Calculated properties

## cubic barium zirconium titanium oxide Ba2ZrTiO6 [Fm-3m], +0.75% [111] uniaxial strain
MACE-MPA-0 (machine-learned potential) results
volume per atom: 14.3 Å^3/atom

## orthorhombic Cu5Ga intermetallic [Cmmm], (001) biaxial strain, ε = +2%
PBEsol results
volume per atom: 11.9 Å^3/atom

## orthorhombic Ag2HgGeSe2Te2 [Fmm2]
r2SCAN results
volume per atom: 29.4 Å^3/atom

## trigonal yttrium manganese oxide YMn2O6 [P-31m]
PBEsol results
volume per atom: 11.0 Å^3/atom